Computed values

## LaNiIrAs2 (space group P4/nmm)
r2SCAN results
plasma energy ħω_p: 4.01 eV
root mean square (RMS) electron velocity on the Fermi surface: 4.90 ×10⁵ m/s
ρ_0λ product: 15.8 ×10⁻¹⁶ Ω m²
plasma frequency along the direction where it is lowest: 2.24 eV
maximum plasma energy ħω_p: 4.66 eV
ρ_0λ along the best axis: 12.1 ×10⁻¹⁶ Ω m²

## PtAuZn6 (space group R-3m)
r2SCAN results
wavelength of the reflectance dip: 460 nm
reflectance at the dip minimum: 61 %